Simulation summary

| Crystal | Space group | Case | Theory | Result |
|---|---|---|---|---|
| intermetallic W2RhAl | I4/mmm, #139 | same cell size and shape as W2RhCo | GGA-PBEsol | phonon-limited basal-plane resistivity at room temperature 25.37 micro-ohm cm; phonon-limited electrical resistivity ρ_c at room temperature 53.97 micro-ohm cm; electron-phonon mass enhancement parameter λ 0.707; electron mean free path at room temperature 3.404 nm |
| Na2CdSiSe2Te2 | C2 | - | r²SCAN | static ε_r 12.2 |
| PbO2 | I4/m | - | r2SCAN+rVV10 | calculated smallest valence-to-conduction band gap at the same k-point 0.900 eV |
| Ga6PAs5 | C222 | on the lattice of Al6PAs5 | HLE17 | calculated E_gap 0.75 eV |